Q: What does PET-OMat-S (machine-learned potential) give for orthorhombic intermetallic Mo₅Ag₂ (space group Fmmm, no. 69) (biaxial ε∥ = -1.5%, (001) plane)?
A: The volume is 16.0 Å^3/atom.

Q: What does GGA-PBE give for orthorhombic TiSi₃O₈ (space group Immm, no. 71)?
A: The lowest ω_opt(Γ) (< 0 if imaginary) is 105.4 cm⁻¹ and the average high-frequency dielectric constant is 4.585.